Simulation summary

Calculations on tetragonal PtCoSc2 in P4/mmm, tetragonal with r2SCAN + spin-orbit coupling yield an orbital moment of Sc for c-axis magnetisation of -0.028 μ_B and a m_orb(Sc) for M ∥ a of -0.010 μ_B.